DFT results

Compound & Space group & Theory & Result \\
\hline
Au₂CeNa₂Se₄ & No. 12 & r²SCAN & Ce-site μ_spin magnitude (incl. SOC) 0.61 Bohr magnetons \\
Au₂Bi₂CaEu & No. 156 & r2SCAN+rVV10 & Eu-site μ_spin magnitude (incl. SOC) 6.83 Bohr magnetons; total m_s (with SOC) 6.97 μB per formula unit \\
Zr4TaZn5 & P4/mmm & r²SCAN & Ta-site μ_spin magnitude (incl. SOC) 0.16 Bohr magnetons \\
Hf₄Sn₃V & No. 140 & r²SCAN & V-site μ_spin magnitude (incl. SOC) 1.91 Bohr magnetons \\